Crystal	Space group	System	Theory	Remark	Result
Ga₃BNAs₃	Cm	(010) facet, film thickness 5.5 Å	r2SCAN meta-GGA	-	surface energy 0.47 J/m2
Ta4Ru5Zn	P4/mmm	(110) surface, 4.5 Å film	HSE06 hybrid DFT	doubtful: it includes the strain energy of another functional's geometry	surface energy 2.34 J/m2
WPt6In	P4/mmm	neutral Pt vacancy (next to 4 In and 8 Pt), 32-atom cell	MS1	-	density of states within about 0.4 eV of the Fermi energy 0.641 states/eV per atom
intermetallic PtAg₄	R3̄m	Au substituting for Ag (Au_Ag) (next to 12 Ag), 1/28 substitution	TM	-	density of states within about 0.4 eV of the Fermi energy 0.334 states/eV per atom